DFT results

- CuH [Fm-3m]: r²SCAN+rVV10 net magnetic moment 0.00 μB per atom
- cubic quadruple perovskite SrMn7O12: DFT (r2SCAN) density 5.45 g/cm³, energy above competing phases -18 meV/atom, cohesive energy 5.15 eV/atom, states at Fermi level 0.13 per eV per atom
- CeB6 [Pm-3m, cubic]: DFT (PBE) formation energy -0.52 eV per atom [experiment: formation enthalpy = -81 kcal/mol (298 K)]
- Cu3PS4 [Pmn21]: an optimally tuned hybrid (PBE-based) tuned share of exact exchange at short range 24.2 %, spread of the Wannier function that it's tuned on 3.28 Å²
- Ti2SbTe [P-3m1, trigonal]: DFT (r2SCAN) volume 22.7 Å³ per atom
- SrCa3N [R3m, rhombohedral]: DFT (r2SCAN) theoretical band gap 0.00 eV
- CoCl2 [I-42d]: r²SCAN+U formation energy -1.03 eV per atom [experiment: CoCl2 (CdCl2 type, R-3m): formation enthalpy = -313 kJ/mol]
- CaFeO(AsO4) [C2/c, monoclinic]: hybrid DFT (HSE06) net magnetic moment 0.00 μB per atom